Computed values

HfSnS₄ (space group P-3m1), +1.2% (0001) biaxial strain by GW (G0W0 from PBE) => calculated smallest direct gap 2.614 eV
Pt₃Au (space group Pm-3m) by WC => density of states within about 0.2 eV of the Fermi level 1.026 states/eV per atom, mean Fermi velocity 4.095 10⁵ m/s